We ran PBEsol+D3 on Mg$_{3}$ZnSe$_{3}$Te (space group Cm, No. 8) and found that its energy of mixing from Zn4Se3Te and Mg4Se3Te in the Cm structure is 9.794 meV/atom.